First-principles data

Calculations on a C atom (bonded to H and 2 C; one of 5 alike) of intact adsorbed aniline on dehydrated a-SiO<sub>2</sub> (strained, exposed Si sites, 1.4 free OH nm⁻²) (coverage = 0.69/nm2) with r2SCAN ΔSCF on r2SCAN+rVV10 geometries (remark: not checked against measurements; one small patch, and a learned potential made the glass; the surface is metastable, as it has a lower form) yield a core-level C 1s binding-energy shift (relative to C bonded to H and 2 C in gaseous aniline, 1.39 and 1.40 Å from its heavy neighbours) of 0.82 eV, an initial-state part of the C 1s shift (relative to C bonded to H and 2 C in gaseous aniline, 1.39 and 1.40 Å from its heavy neighbours) of 1.48 eV and a final-state (screening) part of the C 1s shift (relative to C bonded to H and 2 C in gaseous aniline, 1.39 and 1.40 Å from its heavy neighbours) of -0.66 eV.

Calculations on a C atom (bonded to 3 H and C; C-C 1.53 Å) of intact adsorbed GaEt3 on half-monolayer (2×1) phase of O in triply coordinated sites on Mo(110) (coverage = 0.89/nm2) with RPBE ΔSCF on r2SCAN+rVV10 geometries (remark: not checked against measurements; at best metastable, as a reacted form is lower) yield a C 1s XPS chemical shift from C bound to 3 H and one C in gas-phase Ga(C2H5)3, with the work function of the surface before adsorption added of -1.32 eV.

Calculations on a C atom (bonded to 3 H and O; one of 4 alike) of intact adsorbed Hf(OMe)4 on non-crystalline HfO<sub>2</sub> carrying 6.7 OH per nm² of surface (coverage = 0.84/nm2) with HSE06 ΔSCF on r2SCAN+rVV10 geometries (remark: not checked against measurements; one small patch, and a learned potential made the glass) yield a C 1s XPS chemical shift from C bound to 3 H and one O in gas-phase hafnium(IV) methoxide of -1.32 eV.

Calculations on a C atom (bonded to 3 H and Al; one of 2 alike) of intact adsorbed AlMe2Cl on Ru(0001) slab with an ordered (2×2) overlayer of O adatoms in threefold hcp positions (¼ monolayer) (coverage = 0.99/nm2) with PBEsol ΔSCF on r2SCAN+rVV10 geometries (remark: not checked against measurements) yield a C 1s XPS chemical shift vs. gas-phase Al(CH3)2Cl (its C bonded to 3 H and Al), corrected by adding the work function of the surface without the adsorbate of -1.86 eV.

Calculations on a C atom (bonded to 3 H and N; C-N 1.46 Å) of intact adsorbed HfCp(NMe2)3 on clean (100) surface of silicon with p(2×2) ordering of buckled dimers (coverage = 0.85/nm2) with r2SCAN ΔSCF on r2SCAN+rVV10 geometries (remark: not checked against measurements; partly dissociated, with a bond stretched by over 18%) yield a C 1s BE shift with respect to C attached to 3 H and one N in the free CpHf(NMe2)3 molecule of -0.16 eV, an initial-state C 1s CLS (ref.: C bonded to 3 H and N in gas-phase HfCp(NMe2)3) of 1.39 eV and a final-state component of the C 1s CLS vs C bonded to 3 H and N in HfCp(NMe2)3(g) of -1.55 eV.

With HSE06 ΔSCF on r2SCAN+rVV10 geometries, we obtain for a C atom (in C2H6Al; bonded to 3 H and Al, and to Al of the surface) of reacted AlMe2Cl (split into C2H6Al (on Al and O) and Cl (on Al)) on clean amorphous Al<sub>2</sub>O<sub>3</sub> (coverage = 0.90/nm2) (remark: not checked against measurements; one small patch, and a learned potential made the glass; other products may be lower) a C 1s core-level shift with respect to C bound to 3 H and Al in gaseous dimethylaluminum chloride of 0.65 eV.